Calculated properties

Compound & Space group & Functional & D_calc [g/cm³] & Decomposition energy (negative if stable) [meV/atom] & Cohesive energy (E_coh) [eV per atom] \\
\hline
SnGaInCdP4 & P222, #16 & r2SCAN+rVV10 & 4.69 & 31 & 3.35 \\